First-principles data

We ran transition-state theory on optB88-vdW//r2SCAN+rVV10 (no better than guessing on published processes) on the initial uptake of MoO2Cl2 after the inhibitor butanal (100 Pa; a layer with a one-molecule gap in each cell wherever it stays) on TiSi2(001) (C54, bare) vs. HfO2 (amorphous, 6.7 OH/nm²) (precursor pressure at the surface 10 Pa) (remark: r2SCAN+rVV10 missed its lab check on sticking probabilities; first steps on ideal surfaces, not a film's selectivity; one patch of a glass that a learned potential made; the slab has a lower form; this approach missed its lab check on selectivity; uptake on HfO2 is rough) and found that its log10 of the uptake rate on TiSi2(001) over that on HfO2 at 250 °C is 0.0.